DFT results

## Si–O bond cleavage by aqueous H2F3⁻ in the low-k organosilicate cluster model Si(CH3)(OH)2-OSiH3, 3 extra explicit H2O, [etchant] = 1 M, associative pathway
ωB97M-V/SMD//B3LYP-D4 results
remark: this method missed its lab check
electronic energy change on forming the reactant complex from the isolated reactants: -55.4 kJ mol⁻¹
E_elec rel. to isolated reactants (TS1, Si-F formation/H transfer): -15.8 kJ mol⁻¹
electronic energy change from the separated reactants to the first intermediate (adduct): -43.0 kJ mol⁻¹
electronic energy of TS2 (H transfer) relative to the separated reactants: -20.0 kJ mol⁻¹
electronic energy of the adduct intermediate IM2 with respect to the separated reactants: -25.1 kJ mol⁻¹
electronic energy of the third transition state relative to the separated reactants (Si-O breaks and 2 H transfers): -16.6 kJ/mol

## Ti–O bond cleavage in Ti(OH)3-OTi(OH)3 (a cluster model of TiO2) by HF in aqueous solution, extra explicit waters: 3, etchant: 1 M, path: new group binds to the metal first
ωB97M-V/SMD//B3LYP-D4 results
remark: this method missed its lab check; includes the metal's uptake of water; the metal may hold too few waters; forms with a further bridge, which can be much lower, were left out
electronic energy change on forming the reactant complex from the isolated reactants: -54.6 kJ mol⁻¹
E_elec rel. to isolated reactants (TS1, Ti-F formation/H transfer): -48.9 kJ mol⁻¹
electronic energy of the first intermediate (bond intact, new non-water ligand on the metal) relative to the separated reactants: -105.3 kJ mol⁻¹
ΔE(TS2, 3 H transfers) relative to separated reactants: -56.6 kJ mol⁻¹
electronic energy of IM2 (uncleaved, with a new non-water group attached to the metal) relative to the sum of the isolated reactant energies: -83.4 kJ mol⁻¹
ΔEel of the Ti–O bond-breaking transition state TS3 vs. separated reactants: -62.5 kJ mol⁻¹

## aqueous reaction in which HF breaks the Ge-Ge bond of the Ge model cluster GeH(OH)2-GeH3, 3 extra explicit H2O, [etchant] = 1 M, associative pathway
ωB97M-V/SMD//B3LYP-D4 results
remark: this method missed its lab check
electronic energy change on forming the reactant complex from the isolated reactants: -36.9 kJ mol⁻¹
relative electronic energy of TS1 (Ge–F formation and 2 H transfers, separated reactants taken as zero): 5.3 kJ mol⁻¹
electronic energy change from the separated reactants to the first intermediate (adduct): -1.1 kJ mol⁻¹
ΔE‡_elec (separated reactants → TS2, Ge–Ge bond rupture): 82.9 kJ mol⁻¹
electronic energy of the bond-cleaved second intermediate (new substituent at the center) measured from the reactants at infinite separation: 75.3 kJ mol⁻¹
electronic energy of the hydrogen-transfer transition state (TS3) referenced to the infinitely separated reactants: 80.2 kJ mol⁻¹

## aqueous-phase Si–O bond scission in the SiO2 model cluster Si(OSiH3)(OH)2-OSiH3 by H2O with the assistance of ethylenediamine (EDA), 3 extra explicit H2O, [etchant] = 1 M, associative pathway
ωB97M-V/SMD//B3LYP-D4 results
remark: this method missed its lab check
electronic energy change on forming the reactant complex from the isolated reactants: -70.9 kJ mol⁻¹
relative electronic energy of TS1 (Si–O formation and 2 H transfers, separated reactants taken as zero): -27.5 kJ mol⁻¹
adduct-intermediate electronic energy measured from the reactants at infinite separation: -65.0 kJ mol⁻¹
second-step (Si–O bond scission) transition-state electronic energy relative to the reactants at infinite separation: -32.4 kJ mol⁻¹
relative electronic energy of the product complex (separated reactants set to zero): -64.5 kJ mol⁻¹

## the aqueous cleavage of the Ge-H bond of GeH(GeH3)2-H (a cluster model of germanium) by HF, no further explicit waters, etchant at 1 mol/L, direct path with no adduct
ωB97M-V/SMD//B3LYP-D4 results
remark: this method missed its lab check
electronic energy change on forming the reactant complex from the isolated reactants: -8.6 kJ mol⁻¹
electronic energy of the transition state relative to the separated reactants (Ge-F forms, Ge-H breaks and H transfer): 140.1 kJ/mol
relative electronic energy of the product complex (separated reactants set to zero): -27.6 kJ mol⁻¹

## neutral hydrolysis of the Si–C bond of the SiC or SiCO model cluster Si(OH)3-CH2SiH3 in water, no further explicit waters, etchant at 1 mol/L, direct path with no adduct
ωB97M-V/SMD//B3LYP-D4 results
remark: this method missed its lab check
electronic energy change on forming the reactant complex from the isolated reactants: -21.2 kJ mol⁻¹
electronic energy of the transition state relative to the separated reactants (Si-O forms, Si-C breaks and H transfer): 176.6 kJ/mol
relative electronic energy of the product complex (separated reactants set to zero): -94.9 kJ mol⁻¹

## cleavage of the Ga-O bond in Ga(OH)2(H2O)-OSi(OH)3 (a model cluster for Ga silicate) by aqueous HCl, 3 extra explicit H2O, [preassociated etchant] = 1 M, via initial coordination of the entering group to the metal
ωB97M-V/SMD//B3LYP-D4 results
remark: this method missed its lab check; includes the metal's uptake of water; the metal may hold too few waters; forms with a further bridge, which can be much lower, were left out
electronic energy change on forming the reactant complex from the isolated reactants: -98.6 kJ mol⁻¹
electronic energy of the first transition state (Ga-Cl bond formation) relative to the separated reactants: -89.1 kJ mol⁻¹
electronic energy of the first intermediate (bond intact, new non-water ligand on the metal) relative to the separated reactants: -120.7 kJ mol⁻¹
electronic energy of TS2 (H transfer) relative to the separated reactants: -84.3 kJ mol⁻¹
electronic energy of IM2 (uncleaved, with a new non-water group attached to the metal) relative to the sum of the isolated reactant energies: -89.9 kJ mol⁻¹
ΔEel of the Ga–O bond-breaking transition state TS3 vs. separated reactants: -80.2 kJ mol⁻¹

## aqueous cleavage of the Si-O bond of SiF3-OPO(OH)2 (a cluster model of phosphosilicate glass) by water (helped by H3PO4), 3 extra explicit H2O, [etchant] = 1 M, associative pathway
ωB97M-V/SMD//B3LYP-D4 results
remark: this method missed its lab check
electronic energy change on forming the reactant complex from the isolated reactants: -68.1 kJ mol⁻¹
electronic energy of the first transition state (Si-O bond formation) relative to the separated reactants: -69.0 kJ mol⁻¹
electronic energy change from the separated reactants to the first intermediate (adduct): -95.7 kJ mol⁻¹
electronic energy of TS2 (H transfer) relative to the separated reactants: -69.6 kJ mol⁻¹
electronic energy of the adduct intermediate IM2 with respect to the separated reactants: -101.5 kJ mol⁻¹
ΔEel of the Si–O bond-breaking transition state TS3 vs. separated reactants: -81.0 kJ mol⁻¹

## the aqueous cleavage of the Si-N bond of SiF3-NHSi(OH)3 (a cluster model of silicon nitride) by HF2⁻, 3 further explicit waters, etchant at 1 mol/L, associative path
ωB97M-V/SMD//B3LYP-D4 results
remark: this method missed its lab check
electronic energy change on forming the reactant complex from the isolated reactants: -60.4 kJ mol⁻¹
electronic energy change from the separated reactants to the first intermediate (adduct): -105.7 kJ mol⁻¹
electronic energy of TS2 (H transfer) relative to the separated reactants: -75.9 kJ mol⁻¹
electronic energy of the adduct intermediate IM2 with respect to the separated reactants: -102.1 kJ mol⁻¹
electronic energy of the third transition state (formation of the Si–O bond) with respect to the isolated reactants: -94.2 kJ mol⁻¹
electronic energy change from the isolated reactants to intermediate 3 (adduct): -151.1 kJ mol⁻¹

## reaction of the HF2⁻ anion with Si(OSiH3)2(OH)–OH (model compound for SiO2) that cleaves the Si–O linkage in water, 3 extra explicit H2O, [etchant] = 1 M, associative pathway
ωB97M-V/SMD//B3LYP-D4 results
remark: this method missed its lab check
electronic energy change on forming the reactant complex from the isolated reactants: -57.4 kJ mol⁻¹
electronic energy of the first transition state (Si-F bond formation) relative to the separated reactants: -26.3 kJ mol⁻¹
electronic energy change from the separated reactants to the first intermediate (adduct): -50.3 kJ mol⁻¹
ΔE(TS2, 2 H transfers) relative to separated reactants: -28.6 kJ mol⁻¹
electronic energy of the adduct intermediate IM2 with respect to the separated reactants: -50.3 kJ mol⁻¹
ΔEel of the Si–O bond-breaking transition state TS3 vs. separated reactants: -47.6 kJ mol⁻¹

## Si–O cleavage reaction of Si(OH)3-OH with NH2O⁻ (solvent: water), 3 extra explicit H2O, [etchant] = 1 M, associative pathway
ωB97M-V/SMD//B3LYP-D4 results
remark: this method missed its lab check
electronic energy change on forming the reactant complex from the isolated reactants: -91.1 kJ mol⁻¹
electronic energy of the first transition state (Si-O bond formation) relative to the separated reactants: -49.7 kJ mol⁻¹
adduct-intermediate electronic energy measured from the reactants at infinite separation: -75.0 kJ mol⁻¹
second-step (Si–O bond scission) transition-state electronic energy relative to the reactants at infinite separation: -25.5 kJ mol⁻¹
relative electronic energy of the product complex (separated reactants set to zero): -78.3 kJ mol⁻¹

## two-HF pathway for Si–O cleavage in the Si(OSiH3)F2-OSiH3 model of SiO2 in aqueous solution, 3 additional explicit water molecules, 1 M preassociated etchant, associative pathway
ωB97M-V/SMD//B3LYP-D4 results
remark: this method missed its lab check
electronic energy change on forming the reactant complex from the isolated reactants: -27.7 kJ mol⁻¹
electronic energy of the first transition state (Si-F bond formation) relative to the separated reactants: -27.2 kJ mol⁻¹
electronic energy change from the separated reactants to the first intermediate (adduct): -48.9 kJ mol⁻¹
ΔE(TS2, 2 H transfers) relative to separated reactants: -23.8 kJ mol⁻¹
electronic energy of the adduct intermediate IM2 with respect to the separated reactants: -27.6 kJ mol⁻¹
ΔEel of the Si–O bond-breaking transition state TS3 vs. separated reactants: -22.7 kJ mol⁻¹

## aqueous-phase Si–O bond scission in the SiO2 model cluster SiF3-OSi(OH)3 by H2O with the assistance of ethylenediamine (EDA), 3 extra explicit H2O, [etchant] = 1 M, associative pathway
ωB97M-V/SMD//B3LYP-D4 results
remark: this method missed its lab check
electronic energy change on forming the reactant complex from the isolated reactants: -78.4 kJ mol⁻¹
electronic energy of the first transition state (Si-O bond formation) relative to the separated reactants: -67.6 kJ mol⁻¹
electronic energy change from the separated reactants to the first intermediate (adduct): -88.5 kJ mol⁻¹
ΔE(TS2, 2 H transfers) relative to separated reactants: -72.8 kJ mol⁻¹
electronic energy of the adduct intermediate IM2 with respect to the separated reactants: -149.9 kJ mol⁻¹
electronic energy of the third transition state relative to the separated reactants (Si-O forms and H transfer): -106.6 kJ/mol

## Si–C bond cleavage by aqueous HF2⁻ in the low-k organosilicate cluster model Si(OH)F2-CH3, 3 extra explicit H2O, [etchant] = 1 M, associative pathway
ωB97M-V/SMD//B3LYP-D4 results
remark: this method missed its lab check
electronic energy change on forming the reactant complex from the isolated reactants: -34.6 kJ mol⁻¹
electronic energy of the first transition state (Si-F bond formation) relative to the separated reactants: -32.1 kJ mol⁻¹
electronic energy change from the separated reactants to the first intermediate (adduct): -49.9 kJ mol⁻¹
electronic energy of the second transition state relative to the separated reactants (Si-F forms and H transfer): 1.9 kJ/mol
electronic energy of the adduct intermediate IM2 with respect to the separated reactants: -8.2 kJ mol⁻¹
ΔE‡ of TS3 for 3 H transfers, measured from the separated reactants: 8.4 kJ mol⁻¹

## the aqueous cleavage of the Si-Ge bond of Si(GeH3)(OH)2-GeH3 (a cluster model of SiGe) by F⁻, 3 further explicit waters, etchant at 1 mol/L, associative path
ωB97M-V/SMD//B3LYP-D4 results
remark: this method missed its lab check
electronic energy change on forming the reactant complex from the isolated reactants: -58.6 kJ mol⁻¹
electronic energy of the first transition state (Si-F bond formation) relative to the separated reactants: -32.0 kJ mol⁻¹
electronic energy change from the separated reactants to the first intermediate (adduct): -56.4 kJ mol⁻¹
second-step (Si–Ge bond scission) transition-state electronic energy relative to the reactants at infinite separation: -51.7 kJ mol⁻¹
electronic energy of the bond-cleaved second intermediate (new substituent at the center) measured from the reactants at infinite separation: -64.2 kJ mol⁻¹
electronic energy of the hydrogen-transfer transition state (TS3) referenced to the infinitely separated reactants: -44.7 kJ mol⁻¹

## aqueous oxidation of the Si-C bond of Si(OH)3-CH2SiH3 (a cluster model of SiC or SiCO) by peracetic acid, explicit solvation by 3 extra waters, 1 molar etchant, oxidation in more than one elementary step
ωB97M-V/SMD//B3LYP-D4 results
remark: this method missed its lab check
electronic energy change on forming the reactant complex from the isolated reactants: -51.6 kJ mol⁻¹
E_elec rel. to isolated reactants (TS1, Si-O formation/H transfer): 39.3 kJ mol⁻¹
adduct-intermediate electronic energy measured from the reactants at infinite separation: -10.1 kJ mol⁻¹
relative electronic energy of the product complex (separated reactants set to zero): -370.7 kJ mol⁻¹